First-principles data

| crystal | symmetry | functional | size of the Seebeck coefficient with 10¹⁸ electrons per cm³, by that model [μV/K] | electrons' density-of-states mass on HSE06's bands [mₑ] | weighted electron mobility, the mobility times the density-of-states mass to the power 3/2 [cm²/(V s)] |
|---|---|---|---|---|---|
| AlSiP | R3m | PBEsol, with HSE06's band energies | 540 | 1.72 | 520 |